Compound & System & Theory & Remark & Result \\
\hline
H$_{3}$O⁺-mediated Ge–Si bond hydrolysis in GeH$_{3}$–SiH$_{3}$ (SiGe cluster model) in aqueous solution & 3 further explicit waters, etchant at 1 mol/L, an alternative to the lowest path found, dissociative path & DLPNO-CCSD(T)/CBS//B3LYP-D4 plus ωB97M-V/SMD solvation & this method missed its lab check; rough, as a constrained structure stands in for a saddle; ωB97M-V's barriers for Ge and SiGe are far above those from measured etch rates & Gibbs energy barrier at 25 °C (largest rise from the reactants or any minimum reached first) 213.2 kJ/mol \\
hydroxylated monoclinic ZrO2(-111), with 4.5 bridging OH per nm² & band of the Zr-O stretch of OH bonded to Hf and Zr (one mode per cell) at the reacting site after the step O-HfCl3* + H2O → O-HfCl2(OH)* + HCl (earlier: HfCl4 binds at O-H and loses Cl as HCl), 1.3 nm² cell & r2SCAN+rVV10 & the product may have lower forms & mean length of the stretching bonds 2.182 Å; Cartesian force constant between the bond's two atoms (along the bond) 5.6 eV/Å² \\